1. orthorhombic PdNaKS2 (space group Cmc2_1), (010) surface, slab thickness = 16.5 Å: DFT-r2SCAN calculated lowest direct bandgap 0.802 eV